Q: What does PET-MAD-S 1.6 (machine-learned potential) give for Pd6Au3In2Sb in Immm, #71 (remark: without LO-TO splitting)?
A: The highest optical phonon frequency at Γ is 170 cm⁻¹.

Q: What does DFT (LDA) give for Sc3CoAg2 in Cmmm, #65?
A: The density of states within about 0.4 eV of the Fermi energy is 0.813 states/eV per atom.

Task: estimate the PBEsol+DMFT result for MgVO3 in Cmcm, #63.
Answer: largest local d moment surviving at long times in the paramagnet 1.011 μB and largest instantaneous d-shell moment m_inst 1.585 μB

Task: estimate the hybrid DFT (HSE06) result for a (110) slab of Ti4Ru5Ga in P4/mmm, #123 (8.6 Å thick film).
Answer: WF 4.52 eV

Q: What does r²SCAN+rVV10+SOC give for a Zn_Cu^{0} center in PdCuZn2 in Fm-3m, #225 (simulation box of 32 atoms)?
A: The density of states within about 0.4 eV of the Fermi energy is 0.282 states/eV per atom.

Q: What does MS0 give for Mg2Zn3STe4 in R3m, #160 (remark: doubtful: it includes the strain energy of another functional's geometry)?
A: The E_f is -0.75 eV atom⁻¹.

Task: estimate the N12 result for a (010) slab of CsRbHOCl in Cm, #8 (10.8 Å thick film).
Answer: valence band maximum below the vacuum level 3.64 eV

Q: What does hybrid DFT (HSE06) give for Ag4Hf2S4TeSe in Cm, #8?
A: The energy of mixing ΔE_mix (reference states: Ag2HfS2Se and Ag2HfS2Te, both in space group C2/m) is 9.660 meV atom⁻¹.

Task: estimate the DFT-PBEsol result for FePtNi in C2, #5.
Answer: E_f -0.14 eV atom⁻¹

Task: estimate the DFT (r2SCAN) result for Cs2LiBi in Cmcm, #63.
Answer: unit-cell parameter a 11.88 Å, unit-cell parameter b 9.023 Å and lattice constant c 6.878 Å

Q: What does hybrid DFT (HSE06) give for Ge substituting for Se in Cu2ZnSnSe4 in I-42m (12.5% Ge)?
A: The calculated HOMO-LUMO gap is 0.000 eV.

Q: What does HSE12s give for YZn2Ga2 in P4/nmm, #129?
A: The density of states within about 0.2 eV of the Fermi energy is 0.205 states/eV per atom.